{"compound": "K2InBr5", "space_group": "C2", "method": "PBEsol", "V/N [Å^3/atom]": 39.1}
{"compound": "Mg6Ga3SiGe2", "space_group": "C2", "method": "PBEsol", "formation enthalpy [eV per atom]": -0.16}
{"compound": "BaZnOS (barium zinc oxysulfide)", "space_group": "P6_3mc", "method": "r²SCAN+D4", "lowest zone-centre optic mode frequency (negative when imaginary) [cm⁻¹]": 51.62, "average high-frequency dielectric constant": 4.591, "n_avg (long-wavelength limit, mean over directions)": 2.143, "optical birefringence (extraordinary minus ordinary)": -0.200}
{"compound": "KHClI", "space_group": "Pm", "system": "at 8 GPa", "method": "HSE06", "calculated smallest direct gap [eV]": 4.428}
{"compound": "La2GaZn2Ge", "space_group": "P-6m2", "method": "PBEsol", "density of states within about 0.2 eV of the Fermi energy [states/eV per atom]": 1.012, "G_Hill [GPa]": 41.05, "Young's modulus (Voigt–Reuss–Hill average) [GPa]": 103.2, "elastic stiffness constant C11 [GPa]": 139.4, "elastic stiffness constant C12 [GPa]": 49.96, "elastic stiffness constant C13 [GPa]": 49.12}
{"compound": "Mg4Zn3O7", "space_group": "I4/mmm", "method": "r2SCAN", "hole effective mass (harmonic mean over directions) [m_0]": 0.831}
{"compound": "HfSb2 (hafnium diantimonide)", "space_group": "P4/nmm", "system": "+6.75% shear strain between [110] and [001]", "method": "r2SCAN", "density of states within about 0.2 eV of the Fermi energy [states/eV per atom]": 0.310, "ΔE vs. the undeformed cell [meV atom⁻¹]": 9.020, "shear component of the stress tensor [GPa]": 1.963}
{"compound": "TaNbWC3", "space_group": "Fmm2", "method": "HSE06", "density of states within about 0.4 eV of the Fermi energy [states/eV per atom]": 0.323}
{"compound": "NbCo4Ag", "space_group": "F-43m", "method": "WC", "net magnetization [μB per atom]": 0.50}
{"compound": "ordered TaAs0.5P0.5", "space_group": "R3m", "method": "PBEsol", "V/N [Å^3/atom]": 16.4}
{"compound": "gamma-indium monoselenide", "system": "at 3 GPa", "method": "HSE06+D3(BJ)", "calculated smallest direct gap [eV]": 1.321, "experiment": "InSe (rhombohedral, R3m) at ambient pressure: smallest direct gap = 1.35 eV"}
{"compound": "Sn2PbSi5", "space_group": "P-42m", "method": "TM", "formation enthalpy [eV per atom]": 0.25}
{"compound": "ordered Ti2Mo0.5W0.5Al3", "space_group": "C2/m", "system": "-0.8% uniaxial strain along [010]", "method": "PBEsol", "lowest zone-centre optic mode frequency (negative when imaginary) [cm⁻¹]": 119.4}
{"compound": "ordered Hg0.5Zn0.5Se0.75Te0.25", "space_group": "C2", "method": "r2SCAN", "V/N [Å^3/atom]": 27.3}
{"compound": "Sc3CuO6", "space_group": "P-1", "system": "-1.5% biaxial strain in the (010) plane", "method": "r2SCAN", "remark": "doubtful", "static dielectric constant": 17.4}
{"compound": "NiCuP2", "space_group": "P-3m1", "method": "r2SCAN", "V/N [Å^3/atom]": 13.3}